First-principles data

optB88-vdW//rev-vdW-DF2 gives the reaction Mo(PF2)(PF3)* → Mo(PF2)* + PF3* on Mo(110) (remark: the same calculation in rev-vdW-DF2 missed its lab check; no saddle was found on the path) an energy of the proposed path's top above the adsorbed reactant of 0.44 eV.
rev-vdW-DF2 gives the reaction CI* → C* + I* on Ru(0001) (remark: this method missed its lab check; no saddle was found on the path) an energy of the proposed path's top above the adsorbed reactant of 0.00 eV.
rev-vdW-DF2 gives the reaction Ti(CH3CH(CH3)O)3(NH2)* → Ti(CH3CH(CH3)OH)(CH3CH(CH3)O)2(NH)* on N/Ti-terminated TiN(100) (remark: this method missed its lab check; no saddle, and the path may rise further; the top lies below the separated reactants or products) an energy of the proposed path's top above the adsorbed reactant of 1.63 eV.
r2SCAN+rVV10//rev-vdW-DF2 gives the reaction Rh(CH2CHCHCH2)(Cp)* → Rh(CH2CHCHCH2)* + (Cp)* on Rh(211) (remark: the same calculation in rev-vdW-DF2 missed its lab check; no saddle, and the path may rise further; the slab's lower magnetic state isn't used) an energy of the proposed path's top above the adsorbed reactant of 0.12 eV and an energy of the proposed path's top relative to the gas-phase reactant of -4.26 eV.
optB88-vdW//rev-vdW-DF2 gives the reaction AlH(CH3)Br* → AlH(CH3)* + Br* on Al-terminated Al3Ta(110) (remark: the same calculation in rev-vdW-DF2 missed its lab check; no saddle was found on the path; the top lies below the separated reactants or products) an energy of the proposed path's top above the adsorbed reactant of 0.31 eV and an energy of the proposed path's top relative to the gas-phase reactant of -1.71 eV.
optB88-vdW//rev-vdW-DF2 gives the reaction Cu(CH₃NC(CH₃)NCH₂)* → Cu* + CH₃NC(CH₃)NCH₂* on Al-terminated θ-CuAl₂(001) (remark: the same calculation in rev-vdW-DF2 missed its lab check; no saddle, as the path falls straight to the products) an energy of the proposed path's top above the adsorbed reactant of 0.11 eV.
r2SCAN+rVV10//rev-vdW-DF2 gives the elementary step Mo(NH)F₂* → Mo(HF)NF* on β-Mo₂N(001) with Mo/N termination (remark: the same calculation in rev-vdW-DF2 missed its lab check; no saddle, and the path may rise further; the top lies below the separated reactants or products) an energy of the proposed path's top above the adsorbed reactant of 1.67 eV.
RPBE//rev-vdW-DF2 predicts that the reaction cyclo[CH2CH2CH2CHCH]* → cyclo[CH2CH2CHCHCH]* + H* on Si-terminated PtSi(011) (axes b < a < c) (remark: no saddle, as the path falls straight to the products) has an energy of the proposed path's top above the adsorbed reactant of 1.13 eV and an energy of the proposed path's top relative to the gas-phase reactant of 0.20 eV.
rev-vdW-DF2 gives Si₂H₆* → SiH₃SiH₂* + H* on Si-terminated C54-TiSi₂(111) with preadsorbed N(CH₃)₂ at 3.7 nm⁻² (1.36 nm² cell) (remark: this method missed its lab check on clean surfaces' barriers; an adsorbed state may be short-lived; it may split as it lands; the layer rearranges into a higher form than its reference, and a lower one may exist; the barrier may be far too high, as the top wasn't joined to the reactant; no saddle, as the path falls straight to the products) an energy of the proposed path's top above the adsorbed reactant of 0.75 eV.
RPBE//rev-vdW-DF2 predicts that the reaction cyclo[C(CH2CH3)CH2CH2CH2CH2]* → cyclo[C(CH2CH3)CH2CH2CH2CH]* + H* on Al/Co-terminated CoAl(110) (remark: no saddle, as the path falls straight to the products) has an energy of the proposed path's top above the adsorbed reactant of 0.15 eV.
rev-vdW-DF2 predicts that the decomposition of surface-bound SiH₂ to surface-bound SiH and hydrogen adatom on Co(0001) (remark: this method missed its lab check; no saddle was found on the path) has an energy of the proposed path's top above the adsorbed reactant of 0.48 eV.
rev-vdW-DF2 gives the reaction Rh(CH3NC(CH2)NCH3)* → Rh* + CH3NC(CH2)NCH3* on Si-terminated MnP-type RhSi(011) (axes b < a < c) (remark: this method missed its lab check; no saddle was found on the path) an energy of the proposed path's top above the adsorbed reactant of 1.13 eV.